DFT results

## Bi2IrO7 [Pc]
r²SCAN+rVV10 results
V/N: 13.5 A^3/atom